NiPd in R-3m, no. 166 by r2SCAN meta-GGA -> ε″ (interband, 3 eV) 9.9, ε″ (interband, 5 eV) 4.8
Na2LiSc3Se6 in C2/m, no. 12 by r2SCAN meta-GGA -> nearest-neighbour bond length d(Sc–Se) 2.71 Å, nearest-neighbour bond length d(Li–Se) 2.89 Å, nearest-neighbour bond length d(Na–Se) 2.93 Å
AuBrF6 in P2_1, no. 4 by r²SCAN+rVV10 -> single-crystal elastic constant C44 9.7 GPa, single-crystal elastic constant C55 7.6 GPa, single-crystal elastic constant C66 4.7 GPa, single-crystal elastic constant C15 4.3 GPa, single-crystal elastic constant C25 2.7 GPa, single-crystal elastic constant C35 -2.8 GPa
Tl2AgVCl6 in C2/m, no. 12 by r²SCAN+U+rVV10 -> average Bader charge of Tl 0.79 e, average Bader charge of Ag 0.62 e, average Bader charge of V 1.76 e, average Bader charge of Cl -0.66 e